{"compound": "Pd2InO4(211) slab", "space_group": "I4_1/a", "method": "r²SCAN+rVV10", "work function [eV]": 5.71}